hybrid DFT (HSE06) predicts that the N-H pair (N_O–H_i) in disilicon dinitride oxide (Si2N2O) [Cmc2_1] (charge +1, spin 1/2, about Cs symmetry, nucleus: N with 3 Si at 1.70 to 1.74 Å, 2.74 Å from the atom with the most spin, mean of 2 alike) has a principal component of A(¹⁴N) with the smallest absolute value of -1.08 MHz, a ¹⁴N principal hyperfine coupling constant (middle by magnitude) of -1.24 MHz, an A(¹⁴N) principal value (largest in magnitude) of 7.32 MHz and a core spin-polarisation contribution to the ¹⁴N Fermi contact term of -2.73 MHz.

hybrid DFT (HSE06) predicts that interstitial Ti (Ti_i) in beta-silicon nitride (charge +1, spin 3/2, about S6 symmetry, nucleus: N with 3 Si at 1.73 to 1.74 Å, 3.28 Å from the atom with the most spin, mean of 6 alike) has a principal component of A(¹⁴N) with the smallest absolute value of 1.40 MHz, a ¹⁴N principal hyperfine coupling constant (middle by magnitude) of 1.42 MHz, an A(¹⁴N) principal value (largest in magnitude) of 2.39 MHz and a core spin-polarisation contribution to the ¹⁴N Fermi contact term of -0.15 MHz.